{"formula": "BaPtCu4", "sg": "P-6m2", "xc": "PET-OMAD-S (machine-learned potential)", "enthalpy of formation [eV per atom]": -0.13}